Fe2AsBr in P-6m2, spin-restricted by revTPSS (remark: doubtful: it includes the strain energy of another functional's geometry) -> energy relative to the ferromagnetic start 385.2 meV per Fe atom
hexagonal FeGe in P6/mmm, treated as non-magnetic by r2SCAN meta-GGA (remark: doubtful: it includes the strain energy of another functional's geometry) -> energy relative to the ferromagnetic start 527.9 meV per Fe atom
hexagonal FeYO$_3$ in P6$_3$/mmc, treated as non-magnetic by DFT-LDA (remark: doubtful: it includes the strain energy of another functional's geometry) -> energy relative to the ferromagnetic start 656.5 meV per Fe atom
hexagonal Fe$_6$ScGe$_6$ in P6/mmm, AFM, alternating (0001) planes by DFT (PBEsol) (remark: doubtful: it includes the strain energy of another functional's geometry) -> energy relative to the ferromagnetic start -35.32 meV per Fe atom
Pb2FeNbO6 in Pmm2, spins alternating (001) planes by DFT (PBEsol) (remark: doubtful) -> energy relative to the ferromagnetic start -32.80 meV per Fe atom
Ruddlesden–Popper FeSr$_2$O$_3$F, treated as non-magnetic by DFT (PBEsol) -> energy relative to the ferromagnetic start 550.2 meV per Fe atom
tetragonal PdPtFe$_2$ in P4/mmm, treated as non-magnetic by RPBE (remark: doubtful: it includes the strain energy of another functional's geometry) -> energy relative to the ferromagnetic start 1058 meV per Fe atom
InFeO3 in R3c, spins alternating (0001) planes by PBE+U (remark: doubtful: it includes the strain energy of another functional's geometry) -> energy relative to the ferromagnetic start -1255 meV per Fe atom
hexagonal GaFe$_6$As in P$\bar{6}$m2, treated as non-magnetic by DFT-LDA (remark: doubtful: it includes the strain energy of another functional's geometry) -> energy relative to the ferromagnetic start 30.64 meV per Fe atom
tetragonal Pt$_2$Fe$_3$ in P4/mmm, treated as non-magnetic by DFT-LDA (remark: doubtful: it includes the strain energy of another functional's geometry) -> energy relative to the ferromagnetic start 235.7 meV per Fe atom
tetragonal Bi$_2$Fe$_2$Rb in I4/mmm, AFM, alternating (100) planes by PW91 (remark: doubtful: it includes the strain energy of another functional's geometry) -> energy relative to the ferromagnetic start 203.5 meV per Fe atom
Zr4Fe6AlSb in P-3m1, no spin by LAK (remark: doubtful: it includes the strain energy of another functional's geometry) -> energy relative to the ferromagnetic start 965.6 meV per Fe atom